With DFT (r2SCAN), we obtain for tetragonal Sr2Nb7O10 (I4/mmm) a cell volume per atom of 13.4 A^3/atom.